Calculations on the CdZnTe2(110)/Li interface with r2SCAN yield an interface energy of -3.20 J/m2.
Calculations on Y3Si5 on CdS(0001) with r2SCAN yield an interface energy of -1.61 J/m2.
With r2SCAN, we obtain for the BeTe(001)/Hf interface an interface energy of 0.303 J/m2.
Calculations on the Si(110)/RhGe interface with r2SCAN yield an interface energy of -0.0159 J/m2.
Calculations on the InGaP2(110)/NbSi2 interface with r2SCAN yield an interface energy of 1.29 J/m2.
With r2SCAN, we obtain for Na on AlSb(110) an interface energy of -1.20 J/m2.
With r2SCAN, we obtain for the CdS(10-10)/Tl interface an interface energy of 0.229 J/m2.
Calculations on the Ga2AsP(110)/Ga interface with r2SCAN yield an interface energy of 0.820 J/m2.